Calculated properties

At the PBEsol level, B interstitial at the 1/3⟨11-20⟩{1-100} edge dislocation in Ru (ruthenium) [P6$_3$/mmc] (Burgers vector 1/3⟨11-20⟩, line along [0001], glide plane (1-100), one defect per 8.5 Å of line) shows a shortest bond length of B at the dislocation core of 2.02 Å, a Loewdin partial charge of the boron atom at the dislocation core of -0.80 e, a distance r from the core center, most stable site of 0.8 Å and an excess Voronoi volume of the lowest-energy site, evaluated in the undecorated dislocation core of 5.7 %.

At the one-shot HSE06 on r2SCAN+rVV10 orbitals and geometries level, a free-standing (011) slab of polar orthorhombic (Pca21) ZrO$_2$ with 8 cation layers (polar axis c, in-plane lattice relaxed, with areas as cut, with 1 × (OH⁻ added on the positive face and H⁺ added on the negative face) per 38 Å² cell) (remark: not checked against measurements) shows a surface energy (mean of both faces, relative to the crystal and free H2O at 0 K) of 1.0 J/m², an E − E$_{ref}$ (ref.: bulk monoclinic P21/c with isolated H$_2$O at 0 K) of 360.4 meV per cation and a parent-crystal ΔE vs. bulk monoclinic (P21/c) of 62.4 meV per cation.

At the r²SCAN level, aluminum diffusing by the vacancy mechanism in Os (osmium) [P6$_3$/mmc] (on Os's site, paired with a vacancy of Os) shows a Q$_B$(Al, TS) from Bader charge analysis of 2.24 e, a m_Al at the TS of 0.0 μ_B, a relaxation volume ΔV$_{rel}$ at the transition state of -1.5 Å^3 and a shortest Al-Os interatomic distance at the saddle point of 2.46 Å.

At the HSE06 on r2SCAN geometries level, an In atom (bonded to 5 O; 3.98 Å from the defect) at interstitial H (charge +1; as a hydroxyl; nearest metals Ga at 2.7 Å, In at 2.8 Å, In at 2.8 Å, In at 2.8 Å and Zn at 2.9 Å) in amorphous In-Ga-Zn oxide (In:Ga:Zn = 3:1:2) (remark: such values missed their lab check, which had only other elements; a learned potential made the glass; includes a lasting rearrangement of the glass) shows a ¹¹⁵In NQCC (C_Q) of -194 MHz.

According to PBEsol, the In$_2$S$_3$ analogue of monolayer α-In$_2$Se$_3$ (at +4% biaxial strain, relaxed from a polar start, fourfold metal below and sixfold above) (remark: not checked against measurements) has an in-plane lattice constant of 4.015 Å, a thickness measured from the bottom atomic plane to the top atomic plane of 6.14 Å, a height of the middle anion above the metals' mean of 0.421 Å, a vertical electric polarisation P_2D (upwards taken as positive) of -12.55 pC/m, a change in electrostatic potential from the vacuum below to the vacuum above of -1.418 V and a mean in-plane 2D stress (positive if tensile) of 3.79 N/m.

At the PBE0-D3(BJ)//ωB97X-D3(BJ) level, gaseous CClI3 (name: chlorotriiodomethane) (remark: not checked against measurements) shows an ionization energy (adiabatic, cation rearranged) of 8.88 eV, a vertical first electron affinity of 1.49 eV, an EA_ad of 2.05 eV and an anion VDE of 2.77 eV.

At the r2SCAN+rVV10 level, adsorption structure of NH$_3$ on bare, non-hydroxylated m-HfO$_2$(001) (coverage 0.95 per nm², intact) (remark: the surface is metastable, as it has a lower form) shows a Bader net charge on the adsorbed molecule or its fragments of 0.07 e and an adsorption-induced change in vacuum level, ΔE$_{vac}$ of -0.76 eV.

At the transition-state theory on rev-vdW-DF2//r2SCAN+rVV10 level, the etch step (*Si)(*SiH)SiF2 + HCl(g) → (*SiH)SiClF2 + *SiH (HCl breaking the Si-Si back bond; once the site has reacted with 1 HF) on Si(110), with one H on each top Si atom (1.25 nm² cell) (remark: r2SCAN+rVV10 missed its lab check on barriers) shows a log10 of the forward rate per vacant site (s⁻¹) from the gas at a reactant partial pressure of 1 Torr and 25 °C of -22.5, a log10 of the forward rate per vacant site (s⁻¹) from the gas at a reactant partial pressure of 1 Torr and 250 °C of -11.6, a log10 of the forward rate per vacant site (s⁻¹) from the gas at a reactant partial pressure of 1 Torr and 600 °C of -5.7, a log10(k/s⁻¹) for barrier crossing from the adsorbed state at 25 °C of -16.7 and a log10(k/s⁻¹) for barrier crossing from the adsorbed state at 250 °C of -4.5.

According to r2SCAN+rVV10//rev-vdW-DF2, pyrite-type silicon diphosphide [Pa$\bar{3}$] (remark: not checked against measurements) has a ΔE$_f$ (from solid Si and black phosphorus) of -0.2 eV per atom.

According to RPBE, the coherent Ru/TiN(100) film-substrate system, with Ru strained to the bare substrate (remark: the same calculation in r2SCAN+rVV10 missed its lab check on wetting) has an energy cost per film atom of growing monolayer 1 from strain-free bulk metal (negative when wetting is favoured) of 1.58 eV, a formation energy per atom of monolayer 2 relative to the unstrained bulk metal of 0.00 eV, a formation energy per atom of monolayer 3 relative to the unstrained bulk metal of 0.47 eV, a first-monolayer wetting energy per unit area relative to the bulk metal (negative = wetting) of 2.84 J/m² and a monolayer binding energy per adatom, relative to atoms in vacuum, for the first ML (> 0 if bound) of 4.40 eV.

At the HSE06 level, an added Sn atom (bonded to 6 O at 1.99 to 2.13 Å; 3.1 Å into the amorphous In3GaZn2O8 from the interface) at Sn on In's site with added H (charge +2; 4.4 Å into the amorphous In3GaZn2O8 from the interface) in a stack of amorphous HfO2 on amorphous In3GaZn2O8 (remark: one small model of the interface) shows a ground-state intrinsic atomic orbital (IAO) charge on the tin atom of 1.70 e.

At the RPBE//rev-vdW-DF2 level, Ti(CH3)CpCl2 adsorbed on Al-terminated γ-TiAl(110) (remark: the same calculation in rev-vdW-DF2 missed its lab check) shows an energy of formation from Ti(s), CH$_4$(g), HCl(g) and H$_2$(g) of 4.27 eV.